Calculated properties

Calculations on the reaction AlCl3* → AlCl2* + Cl* on Al/Ir-terminated IrAl(110) precovered with 3.9 Al per nm² (1.02 nm² cell) with harmonic transition-state theory on r2SCAN+rVV10//rev-vdW-DF2 (remark: the same calculation in rev-vdW-DF2 missed its lab check on clean surfaces' barriers; it may split as it lands; may be too fast, as any rise to the separated fragments isn't counted) yield a log₁₀ of the forward rate constant kf (s⁻¹) at 200 °C of 5.1, a log₁₀ of the forward rate constant kf (s⁻¹) at 300 °C of 6.5 and a log₁₀ of the forward rate constant kf (s⁻¹) at 400 °C of 7.4. Calculations on a Si dangling bond backed by two O and one Ge near the interface of SiO₂ on the (001) face of Ge (1.1 Å into the amorphous SiO2 from interface 2, total charge 0, reaction: Si• + NH3 → Si-NH2 + H) with HISS (remark: one path at one site in one model; the bonds that change differ from those named; the released atom ends up bonded, not free; an end point may not be fully relaxed; more than one step, with one saddle converged; the path dips below its end; the products have a lower arrangement; not checked against measurements) yield a backward barrier of 0.43 eV. Calculations on the reaction La(tfac)* + 2 F* → La vacancy + LaF2(tfac)(g) (tfac = trifluoroacetylacetonate) at a top La atom (originally bonded to 9 F) on LaF3(0001) (1.33 nm² cell) with ωB97M-V//r2SCAN+rVV10 (remark: not checked against measurements) yield a desorption energy of the volatile etch product of 6.28 eV. With optB88-vdW//rev-vdW-DF2, we obtain for Cu(cyclo[CCH2CH2CHCHCH2CH2CH]) adsorbed on Al/Cu-terminated θ-CuAl2(101) (remark: the same calculation in rev-vdW-DF2 missed its lab check) an E_f [reference phases: Cu(s), CH₄(g), H₂(g)] of 7.69 eV. With DFT-r2SCAN, we obtain for a Ga atom (bonded to 5 O; 3.46 Å from the defect) at interstitial H (charge -1; as a hydroxyl; nearest metals Ga at 2.3 Å, Ga at 2.7 Å, Ga at 2.7 Å, Ga at 2.7 Å and In at 2.8 Å) in In-Ga-O in the amorphous phase (In:Ga at. ratio 1:5) (remark: not checked against measurements; a learned potential made the glass; metals trap two of the electrons, and in HSE06 such forms are almost never as stable as charge +1; includes a lasting rearrangement of the glass; without the cell's charged background, about 0.2 eV higher per unit of positive charge; with the core hole its sign may differ) an initial-state chemical shift of the Ga 1s binding energy from its mean in the defect-free film of -0.12 eV and an initial-state Ga 1s core-level binding energy shift relative to the same atom in the defect-free structure of -0.06 eV. Calculations on Ti on Hf's site next to a vacancy of O in HfSiO4 [I41/amd] (charge -2, spin 1, about Cs symmetry, nucleus: O with 1 Si at 1.61 Å, 1 Hf at 2.06 Å and 1 Ti at 2.27 Å, 2.27 Å from the atom with the most spin, mean of 2 alike) with DFT-HSE06 yield a smallest-magnitude principal value of the ¹⁷O hyperfine tensor of 0.32 MHz, an intermediate-magnitude principal value of the ¹⁷O hyperfine tensor of -0.40 MHz, a ¹⁷O principal hyperfine coupling constant (largest in magnitude) of -3.72 MHz and a core contribution to the ¹⁷O Fermi contact term of 0.63 MHz. With HSE06 ΔSCF on r2SCAN geometries, we obtain for Hf on Al's site next to a vacancy of O in α-Al2O3 [R-3c] (charge -3, atom: O with 2 Al at 1.74 to 1.80 Å and 1 Hf at 2.17 Å, 2.2 Å from the defect) (remark: such values missed their lab check) an O 1s core-level shift relative to the perfect crystal of -2.45 eV. With DFT-r2SCAN, we obtain for Pt on Ga's site in zinc-blende GaP [F-43m] (net spin 0 μB at charge -1 and 1 μB at charge -2) (remark: the spin is unsure; a lower electronic state was found; such values missed their lab check) a free-to-bound emission linewidth at 0 K (electron capture in charge state -1) of 0.12 eV. With HSE06 on r2SCAN geometries, we obtain for an O atom (bonded to 2 In and 1 Ga; 3.50 Å from the defect) at interstitial H (charge +1; as a hydroxyl; nearest metals Ga at 2.6 Å, Ga at 2.6 Å, In at 2.7 Å, Zn at 2.8 Å and Ga at 2.8 Å) in non-crystalline In–Ga–Zn oxide with [In]:[Ga]:[Zn] = 2:3:1 (remark: such values missed their lab check; a learned potential made the glass; includes a lasting rearrangement of the glass) a C_Q(¹⁷O) of 5.99 MHz. With PBE0-D3(BJ)/SMD//B3LYP-D4, we obtain for aqueous-phase scission of the Si-N linkage of the cluster Si(OH)₃-N(SiH₃)₂ (model for Si3N4) by AcOH (plus 3 explicit H2O, etchant conc. 1 M, proceeding associatively) (remark: this method missed its lab check; the change with temperature is unreliable; ωB97M-V's Si-N barriers are far below those from measured etch rates) a log10 of the per-bond transition state theory rate in s⁻¹ at 80 °C in 1 M etchant of -0.1. Calculations on Rh adatoms on Rh(100) (slab cell with a surface area of 1.16 nm²) with r2SCAN+rVV10//rev-vdW-DF2 (remark: not checked against measurements; lies above a mixture of thinner and denser layers in rev-vdW-DF2) yield an E_form per adsorbate (mean, 3.4 nm⁻², μ_Rh = bulk Rh) of 0.36 eV, an E_form per adsorbate (mean, 5.2 nm⁻², μ_Rh = bulk Rh) of 0.36 eV, an E_form per adsorbate (mean, 6.9 nm⁻², μ_Rh = bulk Rh) of 0.23 eV, an E_form per adsorbate (mean, 8.6 nm⁻², μ_Rh = bulk Rh) of 0.20 eV, an E_form per adsorbate (mean, 10.3 nm⁻², μ_Rh = bulk Rh) of 0.14 eV and an E_form per adsorbate (mean, 12.0 nm⁻², μ_Rh = bulk Rh) of 0.08 eV. Calculations on bilayer of CdI₂-type ZnBr₂ on SnSe₂ with parallel layers in AbC/BcA stacking (registry given bottom first, anions in caps, strained to a shared lattice constant a) with HSE06 on r2SCAN+rVV10 geometries (remark: not checked against measurements) yield a valence band edge relative to the vacuum level above the top surface (at 0.24 of the distance from Γ to M) of -6.376 eV, a contribution of layer 1 from the bottom to the valence band maximum of 100 %, a contribution of layer 2 from the bottom to the valence band maximum of 0.00 %, a conduction band minimum at M relative to the top vacuum level of -4.967 eV, a contribution of layer 1 from the bottom to the conduction band minimum of 99 % and a contribution of layer 2 from the bottom to the conduction band minimum of 1 %. With ωB97M-V//r2SCAN+rVV10, we obtain for the reaction O-Ni(acac)* + H2 → O-NiH* + Hacac (co-reactant's ligand exchange; following O-H* + Ni(acac)2 → O-Ni(acac)* + Hacac; the grafted Ni is bonded to one O and one OH of the surface) on α-cristobalite SiO₂(101) surface with a single-silanol density of 4.9 nm⁻² (in-plane supercell area 1.63 nm²) (remark: not checked against measurements) a ΔE_ads before reaction (negative if bound) of -0.10 eV, a reaction energy from separated reactants to separated products of 2.05 eV, an energy of reaction from isolated reactants to isolated products, at the best site identified of 1.94 eV, a reaction energy ΔE, separated reactants → adsorbed products (before desorption) of 1.11 eV and a desorption energy of the gas-phase product of 0.94 eV. Calculations on c-SrTiO₃:Sb (Pm-3m) with Sb_Ti on 6.25% of Ti sites, 1.0×10²¹ cm⁻³ (periodic charge-neutral doping, pristine r2SCAN lattice constants, SOC not included) with LAK on r2SCAN geometries (remark: the same calculation in HSE06 missed its lab check; forms that distort the whole host were lower) yield a computed change in Eg with doping (host-like valence edge to host-like conduction edge) of 0.187 eV. Calculations on Y migration by the vacancy mechanism in RuSi [Pm-3m] (on Ru's site, paired with a vacancy of Ru) with optB86b-vdW on r2SCAN geometries (remark: not checked against measurements; may not be converged with the cell's size; the host rearranges differently round the pair and the lone vacancy) yield a solute–vacancy binding energy (positive = attractive) of 0.49 eV. With r2SCAN+rVV10, we obtain for a polar tetragonal (P4mm) KNbO₃(001) slab between the (001) faces of two short-circuited iron electrodes (film: 17 cation layers, termination: KO, electrodes: Fe (bcc) strained to the film, model: abrupt single-domain) (remark: not checked against measurements) a lower principal epitaxial strain of the electrode on the film (tensile positive) of -1.8 % and a higher principal epitaxial strain of the electrode on the film (tensile positive) of -1.8 %. Calculations on the gas-phase protolysis Ta(CH3O)5 + HI → Ta(CH3O)4I + CH3OH with ωB97X-D3(BJ) yield an entropy of reaction at 298 K and 1 bar of 7.1 J/(mol K) and a zero-point vibrational energy contribution to the heat of reaction of 14.1 kJ mol⁻¹. With HISS, we obtain for Tc_Al in 2H-AlN (spin magnetic moments of 5 and 4 μB in charge states -1 and -2, respectively) (remark: such barriers missed their lab check, and real ones can be far lower) an electron capture barrier Eb (classical, CCD, initial charge state q = -1) of 0.01 eV and a Marcus electron-capture barrier, q = -1 of 0.00 eV. With r2SCAN ΔSCF on r2SCAN+rVV10 geometries, we obtain for an O atom (bonded to O, and to 2 Ga of the surface) of intact adsorbed O2 on pristine GaAs(110) (adsorbed at an areal density of 0.74/nm²) (remark: its lab check passed, but had no case like this; a bond of the surface opens; less sure, as electrons probably drifted into a level that the hole pulls down) an EB(O 1s) (adsorbate-free surface E_vac = 0, calibrated to one experimental line) of 536.60 eV. Calculations on one added water molecule (whole or as two hydroxyls) in amorphous Ga2O3 (at a site beside a void where it rests at charge 0 as two hydroxyls, with O bonded to Ga at 1.89 Å, Ga at 2.10 Å, and O bonded to Ga at 1.87 Å, Ga at 1.90 Å) with DD-PBE0 (remark: a learned potential made the glass; not checked against measurements, and a related check on crystals missed; one site in one model; includes a lasting rearrangement of the glass) yield an energy of two hydroxyls relative to the intact molecule of -0.70 eV. Calculations on the reaction N-H* + InCp → N-In* + CpH (first ligand exchange) on β-Si₃N₄(0001) with respective NH₂ and NH surface densities of 6.0 and 6.0 nm⁻² (A_cell = 1.50 nm²) with transition-state theory on HSE06-D3(BJ)//r2SCAN+rVV10 with a ωB97M-V cluster correction (remark: r2SCAN+rVV10 missed its lab check on barriers) yield a log10(kf/s⁻¹) at 300 °C starting from the adsorbed pre-reaction complex of 1.3 and a log10(kf/s⁻¹) at 400 °C starting from the adsorbed pre-reaction complex of 2.9. Calculations on In on Al's site near the interface of amorphous Al2O3 on amorphous In3GaZn2O8 (0.3 Å into the amorphous Al2O3 from interface 1, at a site bonded to 4 O) with DFT-r2SCAN (remark: one site in one model; one charge is only metastable; the glass itself may hold the carrier; a charge may be bound only by the small cell; the same calculation in HSE06 missed its lab check) yield a (+1/0) charge transition level above the VBM of amorphous In₃GaZn₂O₈ of 0.00 eV. With r2SCAN on r2SCAN+rVV10 geometries, we obtain for reacted SiH3(NiPr2) (split into C6H16NSi (on Cu and O) and H (on Cu)) on pristine Cu₂O(111) (adsorbed at an areal density of 0.81/nm²) (remark: another termination may be more stable; the surface is metastable, as it has a lower form; includes a rearrangement of the slab; other products may be lower) an adsorbate-induced VL shift vs. the surface before adsorption of -1.19 eV. With r2SCAN+rVV10, we obtain for the reaction Hf(C2H5)3* + F* → Hf vacancy + HfF(C2H5)3(g) at a top Hf atom (originally bonded to 6 F; already out on the surface, 6.3 Å from its lattice site) on fluorinated m-HfO₂(1̄11) with 18.3 F/nm² (reconstructed surface, 1.31 nm² cell) (remark: not checked against measurements; the surface has many rebuilt forms, and lower ones may exist; the surface is metastable, as it has a lower form) a desorption energy of the volatile etch product of 2.53 eV. Calculations on Be_Ga in ZnInGaO₄ [R3m] (ordered cell, q = +1, no phonon-electron scattering, isotropic average) with r2SCAN + T-matrix and Boltzmann transport (remark: this method missed its lab check on dopants that give free carriers; the defect's scattering is probably a little low; the real, disordered material conducts heat much less well) yield a defect density required to reduce the lattice thermal conductivity by 10% at 300 K of 2.3e+19 cm⁻³ and a defect density required to reduce the lattice thermal conductivity by 50% at 300 K of 5.9e+20 cm⁻³. Calculations on an In-vacancy defect near the interface of pseudomorphically strained In₀.₅Ga₀.₅As on InP(001) (2.2 Å deep in In₀.₅Ga₀.₅As, measured from interface 1, 4-fold coordinated by As) with HISS (remark: one site in one model; one charge is only metastable; the defect moves or rebonds away from this site; the same calculation in HSE06 missed its lab check) yield a +2/+1 trap level above the In₀.₅Ga₀.₅As valence band edge of -0.22 eV. With DFT-HSE06, we obtain for an Al-vacancy defect near the interface of pseudomorphically strained Al₀.₂₅Ga₀.₇₅N on GaN(0001) (3.5 Å into the Al₀.₂₅Ga₀.₇₅N from interface 2, the N-face (0001̄) of GaN against Al₀.₂₅Ga₀.₇₅N, site bonded to 4 N) (remark: one site in one model; a broken-symmetry spin state) a total spin moment in charge state +1 of 0.00 μB, a d_min(N–N) across the vacancy, q = +1 of 3.55 Å and a Hirshfeld spin moment of the N atom carrying the most spin, charge state +1 of -0.76 μB. Calculations on the Mg_Hf–Ti_Hf center in monoclinic HfO₂ (spin magnetic moments of 1 and 0 μB in charge states -1 and -2, respectively) with DD-r2SCAN (remark: one charge is never the lowest (negative U); the host also self-traps holes; from an extrapolated curve; such barriers missed their lab check, and real ones can be far lower) yield a classical hole capture barrier at charge -2 from the configuration coordinate diagram of 0.01 eV and a hole capture barrier from Marcus theory (initial charge state -2) of 0.00 eV. Calculations on the reaction HCl* → Cl* + H* on Si-terminated TaSi2(10-12) precovered with 5.2 Cl per nm² (1.53 nm² cell) with r2SCAN+rVV10//rev-vdW-DF2 (remark: not checked against measurements) yield a ΔE of reaction with adsorbates at infinite separation of -1.26 eV. Calculations on an O atom (bonded to 4 Zn at 1.88 to 1.99 Å) in amorphous In-Ga-Zn oxide (In:Ga:Zn = 2:1:3) (defect-free, quenched sample 6) with DFT-r2SCAN (remark: such values missed their lab check; a learned potential made the glass) yield a C_Q(¹⁷O) of 1.55 MHz and an electric field gradient asymmetry parameter of 0.81. Calculations on a surface Zn atom (bonded to 4 O; 1.3 Å below the adsorbate-free surface's top heavy atom; Zn-O 1.95 to 2.03 Å) beside the adsorbed product of the step OH* + AcOH → OAc* + H2O on hydroxylated wurtzite ZnO(0001), with 5.6 bridging OH per nm² (coverage 0.92 per nm²) with r2SCAN ΔSCF on r2SCAN+rVV10 geometries (remark: the slab has an unscreened polarization field; the product may have lower forms) yield a core-hole screening contribution to the Zn 2p3/2 BE shift relative to the substrate signal of 0.19 eV. Calculations on Zr-doped InGaZnO₄ (R3m, 4% of In sites, 4.9×10²⁰ cm⁻³) (crystalline, separate Ga and Zn layers, periodic dopants (q = 0), undoped r2SCAN cell, w/o SOC) with LAK on r2SCAN geometries (remark: the same calculation in HSE06 missed its lab check) yield an EF − E_VBM of 2.761 eV, an absorption-edge blueshift of 0.785 eV, an electron conductivity effective mass of 0.362 mₑ and an unscreened plasma frequency of 1.37 eV.